First-principles data

At the HSE06 level, LiBa4CuC2O10 (I-42m) (+1.5% uniaxial strain along [100], other dimensions held) shows a mean nearest-neighbor separation of 1.806 angstrom, a shortest center-to-vertex distance in the O coordination polyhedron of 1.278 angstrom and a longest center-to-vertex distance in the O coordination polyhedron of 1.846 angstrom.
According to HSE06, TiPtNiZn (I-4m2) (-1.5% uniaxial strain along [100]) (remark: without LO-TO splitting) has a top zone-centre optical mode of 280 cm-1.
At the EAM (force field) level, Ta4Au (I4/m) (remark: doubtful: it relaxed to a cell whose proportions differ from the given one's by over 8%; without LO-TO splitting) shows a top zone-centre optical mode of 151 cm-1.
According to SevenNet-0+D3(BJ) (machine-learned potential), RbCaCO3F (P-6m2) has a compression modulus of 53 GPa.
According to SevenNet-0 (machine-learned potential), Ba2LiAuAs2 (P-6m2) (remark: without LO-TO splitting) has a top zone-centre optical mode of 301 cm-1.
At the PBEsol level, Ti2RhPtIn2 (P-6m2) shows a mass density of 10.40 g/cm^3, a mean nearest-neighbor separation of 2.647 angstrom, a length of lattice vector a of 4.599 angstrom, a c lattice constant of 5.433 angstrom and a mean distance d_avg of the 11 nearest atoms from the In site of 2.845 angstrom.
At the PET-OMat-S+D3(BJ) (machine-learned potential) level, Al8As7Sb (P-4m2) (remark: without LO-TO splitting) shows a top zone-centre optical mode of 389 cm-1.
According to r2SCAN, CdTl4Sb4S (R3m) (remark: without LO-TO splitting) has a top zone-centre optical mode of 242 cm-1.
At the PET-OMat-S (machine-learned potential) level, ScZr4TaSi4 (P4/m) shows a C44 of 101.9 GPa, a Voigt-Reuss-Hill Poisson ratio ν_VRH of 0.239, a longitudinal sound velocity v_l (polycrystalline) of 6.197 km/s, a polycrystalline transverse sound velocity of 3.628 km/s and an elastic Debye temperature θ_D of 454.9 K.
At the SG4 level, Cd2SeTe (R3m) shows a mean atomic volume of 31 Å³/atom.
At the r2SCAN level, ZnCdP4 (Pc) (+3% shear strain between [010] and [001]) (remark: without LO-TO splitting) shows a top zone-centre optical mode of 469 cm-1.
At the HSE06 level, CaZrIr2Al (I-4m2) shows a calculated E_g of 0.0 eV.
According to r2SCAN, TaMn4Os (F-43m) has an E_f of 0.1 eV atom⁻¹.
According to r2SCAN, Ti5Ru (Cmmm) (+1% uniaxial strain along [100]) has a DOS within ~0.2 eV of E_F of 1.118 states/eV per atom, a total energy per atom referenced to zero strain of 0.912 meV atom⁻¹ and an axial stress under uniaxial loading (tensile positive) of 1.802 GPa.
At the PET-OMAD-S (machine-learned potential) level, Hf2TiN2 (R-3m) shows a lowest zone-center optical phonon frequency (negative if imaginary) of 92.24 cm-1.
According to PBEsol, HgZn7S8 (P3m1) has an electron band mass of 0.16 m₀.